* Ti diffusion along the coincidence interface of Mo(001) with TiN(001), commensurate 8:9 interface supercell, rotated 45°, TiN strained -0.7%/-0.7%: r²SCAN (remark: this method missed its lab check; an idealized interface) E_m of the substitutional Ti–Mo vacancy pair along [010] 1.80 eV, E_m of the substitutional Ti–Mo vacancy pair along [-100] 1.80 eV, E_m of the Ti interstitial/interstitialcy along [010] 2.22 eV, E_m of the Ti interstitial/interstitialcy along [-100] 2.22 eV